DFT results

Formula, Symmetry, System, Method, Remark, Result, experimental value
(100)-oriented monoclinic FeCoNi surface, "C2/m, No. 12", t_film = 5.9 Å, r²SCAN, -, DOS near EF (about ±0.2 eV) 0.886 states/eV per atom; spin polarization around the Fermi energy -70.59 %; largest on-site spin moment 2.689 μB, -
orthorhombic magnesium metasilicate, "Imm2, No. 44", -, SevenNet-l3i5 (machine-learned potential), -, compression modulus 156 GPa, "MgSiO3 (perovskite type, Pnma): bulk modulus = 260 GPa"
tetragonal Cs2InBiBr4Cl2, "I4/mmm, No. 139", -, PBE+D3(BJ), doubtful: it includes the strain energy of another functional's geometry, ΔEf -1.45 eV/atom, -
(001)-oriented rock-salt barium selenide surface, "Fm-3m, No. 225", t_film = 16.7 Å, r²SCAN, -, electron affinity 2.12 eV, "BaSe (cubic, Fm-3m): electron affinity = 0.95 eV (298 K)"
LiSi2N3, Cmc21, "(110) surface, 13.8 Å film", GGA-PBE, -, γ_surf 1.63 J m-2, -
rhombohedral ordered Hf0.5Zr0.5Se2, "R-3m, No. 166", "neutral Zr vacancy, supercell size: 24 atoms, reference: pure elements", GGA-PBE, doubtful: it includes the strain energy of another functional's geometry, E_form 2.18 eV, -
monoclinic Zr5Al2C3, "C2/m, No. 12", "Ti-on-Zr substitution (site 3 of 3), on 1 of 15 sublattice sites", r²SCAN, -, substitutional energy 0.18 eV, -
hexagonal ordered Cr2Ga0.5Al0.5C, "P-6m2, No. 187", "Cd-on-Al substitution, on 1 of 4 sublattice sites", LAK, -, DOS near EF (about ±0.4 eV) 0.674 states/eV per atom, -